According to r2SCAN, germanium on the carbon site (site 3 of 3) in C4 O3 Ti8 in C2/m (1/8 substitution) has a density of states N(E) averaged over approximately E<sub>F</sub> ± 0.4 eV of 0.433 states/eV per atom.

At the MACE-MPA-0 (machine-learned potential) level, titanium on the chromium site in Cr2 Pd1 Te4 in I4<sub>1</sub>/amd (1/8 substitution) shows a substitution energy E<sub>sub</sub> of -1.01 eV.